First-principles data

When tin iridium oxide (SnIr2O6) in C2/m is calculated with r2SCAN+rVV10, the net magnetic moment μ is 0.00 μB per atom.

We ran DFT (r2SCAN) on the Lu-Pt compound LuPt in Pnma and found that its net magnetic moment μ is 0.00 μB per atom.

When Pb4CrSn11Te16 in I4/mmm is calculated with r2SCAN+rVV10, the net magnetic moment μ is 0.13 μB per atom.

We ran DFT (r2SCAN) on YPtBi (yttrium platinum bismuth) in F-43m and found that its net magnetic moment μ is 0.00 μB per atom.

We ran DFT (r2SCAN) on the La-Pt-Zn compound LaPt2Zn4 in P42/mnm and found that its net magnetic moment μ is 0.00 μB per atom.

We ran r2SCAN+rVV10 on yttrium gallium telluride (Y3GaTe2) in C2/m and found that its net magnetic moment μ is 0.00 μB per atom.

We ran DFT (r2SCAN) on vanadium manganese phosphide (VMn3P4) in Pm and found that its net magnetic moment μ is 0.00 μB per atom.

When rubidium lead oxide (Rb2PbO3) in Cmc21 is calculated with r2SCAN+rVV10, the net magnetic moment μ is 0.00 μB per atom.

We ran r2SCAN+U on delafossite copper(I) chromite and found that its net magnetic moment μ is 0.00 μB per atom.

We ran r2SCAN+rVV10 on BaY2O4 (barium yttrium oxide) in Pnma and found that its net magnetic moment μ is 0.00 μB per atom.

We ran r2SCAN+rVV10 on the Y-Ag-Cd compound Y2Ag3Cd3 in R3m and found that its net magnetic moment μ is 0.00 μB per atom.

We ran hybrid DFT (HSE06) on LaCuOTe in P4/nmm and found that its net magnetic moment μ is 0.00 μB per atom.

When the Ti-Pd-Zn compound Ti3PdZn2 in P4mm is calculated with DFT-PBEsol, the net magnetic moment μ is 0.00 μB per atom.

We ran r2SCAN+rVV10 on K5CuAs2 in P63/mmc and found that its net magnetic moment μ is 0.00 μB per atom.

We ran DFT (r2SCAN) on niobium platinum gallium carbide (Nb36PtGa17C18) in P-6m2 and found that its net magnetic moment μ is 0.00 μB per atom.

We ran hybrid DFT (HSE06) on K2Mo3O10 (dipotassium trimolybdate) in C2/c and found that its net magnetic moment μ is 0.00 μB per atom.

We ran DFT (r2SCAN) on TbPdGa2 in Cmcm (remark: 4f moments left out) and found that its net magnetic moment μ is 0.00 μB per atom.

When hafnium zirconium nitride (HfZr2N) in Cmc21 is calculated with r2SCAN+rVV10, the net magnetic moment μ is 0.00 μB per atom.

We ran r2SCAN+rVV10 on BaBrCl (barium bromochloride) in P4/nmm and found that its net magnetic moment μ is 0.00 μB per atom.

We ran r2SCAN+rVV10 on wurtz-stannite Cu2MgSiSe4 and found that its net magnetic moment μ is 0.00 μB per atom.

We ran hybrid DFT (HSE06) on Bi2MgO6 in P42/mnm and found that its net magnetic moment μ is 0.00 μB per atom.

When MgZnSn in P63mc is calculated with DFT (r2SCAN), the net magnetic moment μ is 0.00 μB per atom.

We ran r2SCAN+rVV10 on silver magnesium gallium telluride (AgMgGaTe3) in C2221 and found that its net magnetic moment μ is 0.00 μB per atom.

When KCo2Se3 in P21/m is calculated with DFT (r2SCAN), the net magnetic moment μ is 0.00 μB per atom.

When Sr7Cu8GeO16 in I4mm is calculated with r2SCAN+U, the net magnetic moment μ is 0.00 μB per atom.

When gallium selenide (GaSe2) in P-1 is calculated with HSE06+D3, the net magnetic moment μ is 0.00 μB per atom.

We ran DFT (r2SCAN) on WMo in Fd-3m and found that its net magnetic moment μ is 0.00 μB per atom.

When the La-Ni-Ga compound LaNiGa2 in Cmmm is calculated with DFT (r2SCAN), the net magnetic moment μ is 0.00 μB per atom.

When KSr7Mg16O24 in Cm is calculated with PBE0 (remark: the magnetic order is undecided), the net magnetic moment μ is 0.02 μB per atom.

When Be31FeO32 in Fmm2 is calculated with r2SCAN0 (remark: the magnetic order is undecided), the net magnetic moment μ is 0.06 μB per atom.

When calcium palladium oxide (Ca4PdO6) in R-3c is calculated with DFT (r2SCAN), the net magnetic moment μ is 0.00 μB per atom.

We ran DFT (r2SCAN) on DyCd2 in P6/mmm (remark: 4f moments left out) and found that its net magnetic moment μ is 0.00 μB per atom.